Calculated properties

AlScTeO6 (#102) by DFT (r2SCAN) -> calculated band gap 3.14 eV
HoCo3B2 (P6/mmm) by phonons alone in r²SCAN, at 300 K -> electron λ_mfp (300 K, r2SCAN) 6.7 nm
Be4Hf3C5 (#166) by DFT (r2SCAN) -> shear elastic modulus 206 GPa, modulus of elasticity in tension 474 GPa
LaB3O6 (lanthanum metaborate) (#146) by HSEsol -> calculated smallest direct gap 7.34 eV, crystallographic density Dx 5.23 g cm⁻³, energy relative to competing phases 23 meV per atom; vs experiment: LaB3O6 (C2/c): density 4.2 g/cm³ (single crystal, X-ray density, X-ray diffraction)
PbNb2O6 (lead metaniobate) (#15), (110) slab by DFT (r2SCAN) -> surface formation energy 0.67 J m-2
PtRu (#187) by DFT-PBEsol -> shear elastic modulus 104 GPa, modulus of elasticity in tension 282 GPa
AlTaMg2B8 (#191) by DFT (r2SCAN) -> E_form -0.35 eV per atom
VMg2O3 (#164), (10-12) slab by DFT (r2SCAN) -> surface formation energy 1.21 J m-2
BeB2S4 (I-4) by DFT-PBEsol -> crystallographic density Dx 2.74 g cm⁻³, energy relative to competing phases -26 meV per atom
PdSrH6 (#216) by r²SCAN+rVV10 -> magnetic moment per atom 0.00 Bohr magnetons per atom
Sn4Tl (#166), (10-14) slab by DFT (r2SCAN) (remark: perhaps lowered by a distortion) -> surface formation energy 0.40 J m-2
MnNi2Ge3 (Pnma) by DFT (r2SCAN) -> maximum magnetic moment on an individual atom 3.24 μB, magnetization 0.00 T, spin polarization ratio at the Fermi energy (absolute value) 0.00 %, energetic preference for ferromagnetism over the lowest-lying alternative ordering -23 meV per magnetic atom
SiBC2 (P-4m2) by DFT (r2SCAN) -> rms electron velocity at the Fermi level 6.98 10⁵ m/s, plasma energy along the a direction 6.91 eV, ωp (E ∥ b) 6.91 eV, unscreened plasma frequency along c 5.58 eV
Ga3ScS6 (#144) by DFT (r2SCAN) -> E_form -1.09 eV per atom
Ta5Ti3Ca6N14 (#10), wavelength: 555, thickness: 200 by DFT (r2SCAN) -> polarization-dependent reflectance difference (555 nm) 12 points
Be3Mg (#221) by DFT-PBEsol -> shear elastic modulus 49 GPa, modulus of elasticity in tension 123 GPa